[r2SCAN+U] Tl2UI4Br2 (C2/m): sizes of spin moments (with spin-orbit coupling, U) = 1.87 μB, net spin moment (with spin-orbit coupling) = 1.91 μB per formula unit
[r2SCAN+U] CaCmV2O6 (Pc): sizes of spin moments (with spin-orbit coupling, Cm) = 6.21 μB, net spin moment (with spin-orbit coupling) = 3.83 μB per formula unit
[r2SCAN+U] Ta3PuRb2O12 (R-3m): sizes of spin moments (with spin-orbit coupling, Pu) = 1.15 μB
[r2SCAN+U] PuCaLi2Cl8 (P-1): sizes of spin moments (with spin-orbit coupling, Pu) = 3.67 μB, net spin moment (with spin-orbit coupling) = 3.85 μB per formula unit
[r2SCAN+rVV10] TcRb2I2Br4 (C2/m): sizes of spin moments (with spin-orbit coupling, Tc) = 2.20 μB
[r2SCAN] PbAg2K3F9 (P-3m1): sizes of spin moments (with spin-orbit coupling, Ag) = 0.21 μB
[r2SCAN] IrNiCrV (Pmmm): sizes of spin moments (with spin-orbit coupling, V) = 0.89 μB, sizes of spin moments (with spin-orbit coupling, Cr) = 2.26 μB, net spin moment (with spin-orbit coupling) = 1.39 μB per formula unit
[r2SCAN+U] Fr2NaVF6 (C2/m): sizes of spin moments (with spin-orbit coupling, V) = 1.54 μB, net spin moment (with spin-orbit coupling) = 2.00 μB per formula unit
[r2SCAN] Pt5CrAs (P4/mmm): sizes of spin moments (with spin-orbit coupling, Cr) = 3.29 μB, net spin moment (with spin-orbit coupling) = 3.47 μB per formula unit
[r2SCAN] Hf3Co2RhAl3 (P-62m): sizes of spin moments (with spin-orbit coupling, Co) = 1.00 μB
[r2SCAN] CrRb2Te3O12 (R-3m): sizes of spin moments (with spin-orbit coupling, Cr) = 1.64 μB
[r2SCAN+U] Pt2PdNiO6 (Cmmm): sizes of spin moments (with spin-orbit coupling, Ni) = 1.73 μB
[r2SCAN+rVV10] RbTlNpTe3 (P21/m): sizes of spin moments (with spin-orbit coupling, Np) = 3.36 μB
[r2SCAN] IrCo5 (Amm2): sizes of spin moments (with spin-orbit coupling, Ir) = 0.59 μB, net spin moment (with spin-orbit coupling) = 9.66 μB per formula unit
[r2SCAN+U] PuMnSrO6 (P-31c): sizes of spin moments (with spin-orbit coupling, Mn) = 2.59 μB, sizes of spin moments (with spin-orbit coupling, Pu) = 2.00 μB, net spin moment (with spin-orbit coupling) = 4.89 μB per formula unit
[r2SCAN] TiPtP (Pnma): sizes of spin moments (with spin-orbit coupling, Ti) = 0.57 μB
[r2SCAN] CoUSi2 (Cmcm): sizes of spin moments (with spin-orbit coupling, U) = 1.87 μB
[r2SCAN] Pt9RhHf2 (P4/mmm): sizes of spin moments (with spin-orbit coupling, Rh) = 1.01 μB
[r2SCAN] PtNi8Co4 (C2/m): sizes of spin moments (with spin-orbit coupling, Co) = 2.02 μB, sizes of spin moments (with spin-orbit coupling, Ni) = 0.80 μB, sizes of spin moments (with spin-orbit coupling, Pt) = 0.36 μB, net spin moment (with spin-orbit coupling) = 13.77 μB per formula unit
[r2SCAN+U] PuYPbO6 (P-31c): sizes of spin moments (with spin-orbit coupling, Pu) = 1.14 μB
[r2SCAN+rVV10] Zr2CrTl2Se6 (C2/m): sizes of spin moments (with spin-orbit coupling, Cr) = 3.37 μB
[r2SCAN+U] Fe3Mn3Te2O16 (P1): sizes of spin moments (with spin-orbit coupling, Fe) = 3.93 μB, net spin moment (with spin-orbit coupling) = 9.00 μB per formula unit
[r2SCAN+rVV10] TlTi2Te4 (C2/m): sizes of spin moments (with spin-orbit coupling, Ti) = 0.53 μB
[r2SCAN] RuFeTaTi (F-43m): sizes of spin moments (with spin-orbit coupling, Fe) = 1.70 μB
[r2SCAN] K3Np2TiS6 (C2/m): sizes of spin moments (with spin-orbit coupling, Np) = 3.45 μB, sizes of spin moments (with spin-orbit coupling, Ti) = 0.96 μB, net spin moment (with spin-orbit coupling) = 8.74 μB per formula unit
[r2SCAN+U] NaMgNiAtO6 (P312): sizes of spin moments (with spin-orbit coupling, Ni) = 1.70 μB
[r2SCAN] Bi2AmO4At (P4/mmm): sizes of spin moments (with spin-orbit coupling, Am) = 5.33 μB
[r2SCAN] Cu4Pt4Ni (I4/mmm): sizes of spin moments (with spin-orbit coupling, Ni) = 0.54 μB
[r2SCAN+U+rVV10] TiInTl2Br6 (P-1): sizes of spin moments (with spin-orbit coupling, Ti) = 0.89 μB, net spin moment (with spin-orbit coupling) = 1.00 μB per formula unit
[r2SCAN] ZrNp3Rb2O12 (R-3m): sizes of spin moments (with spin-orbit coupling, Np) = 0.92 μB
[r2SCAN] Ti3CrTe6 (R-3): sizes of spin moments (with spin-orbit coupling, Cr) = 3.61 μB, sizes of spin moments (with spin-orbit coupling, Ti) = 0.78 μB, net spin moment (with spin-orbit coupling) = 6.08 μB per formula unit
[r2SCAN+rVV10] CuPbKCl6 (C2): sizes of spin moments (with spin-orbit coupling, Pb) = 0.17 μB, sizes of spin moments (with spin-orbit coupling, Cu) = 0.60 μB, sizes of spin moments (with spin-orbit coupling, Cl) = 0.15 μB